Calculated properties

## SrPtSn (Pnma), wavelength: 827, thickness: 10
r2SCAN, from the optical spectrum results
intraband plasma energy ħω_p: 3.47 eV

## N<sub>3</sub>YZr<sub>2</sub> (P-3m1, No. 164)
r2SCAN, from the optical spectrum results
intraband plasma energy ħω_p: 6.17 eV

## Ti5AlSb2 (I4/mcm)
r2SCAN, from the optical spectrum results
intraband plasma energy ħω_p: 2.44 eV

## TbSb (terbium monoantimonide) (Fm-3m, No. 225)
r2SCAN, from the optical spectrum results
intraband plasma energy ħω_p: 2.32 eV

## C<sub>4</sub>GaZr<sub>3</sub> (Pm-3m, No. 221)
r2SCAN, from the optical spectrum results
intraband plasma energy ħω_p: 4.82 eV

## La<sub>2</sub>NiZn (P2<sub>1</sub>/m, No. 11)
r2SCAN+rVV10, from the optical spectrum results
intraband plasma energy ħω_p: 2.66 eV

## PuRuB4 (Cmmm), wavelength: 633, thickness: 10
r2SCAN, from the optical spectrum results
intraband plasma energy ħω_p: 1.80 eV

## Ge<sub>3</sub>Sc<sub>5</sub> (P6<sub>3</sub>/mcm, No. 193)
r2SCAN, from the optical spectrum results
intraband plasma energy ħω_p: 1.73 eV

## Ag<sub>3</sub>Al<sub>4</sub> (R-3m, No. 166), wavelength: 1064, thickness: 10
r2SCAN, from the optical spectrum results
intraband plasma energy ħω_p: 7.31 eV

## Ca<sub>2</sub>NiSi (R3m, No. 160)
r2SCAN, from the optical spectrum results
intraband plasma energy ħω_p: 3.81 eV

## Be<sub>2</sub>MnRh (Fm-3m, No. 225)
r2SCAN, from the optical spectrum results
intraband plasma energy ħω_p: 6.06 eV

## Ti3Mo2 (I4/mmm)
r2SCAN+rVV10, from the optical spectrum results
intraband plasma energy ħω_p: 5.36 eV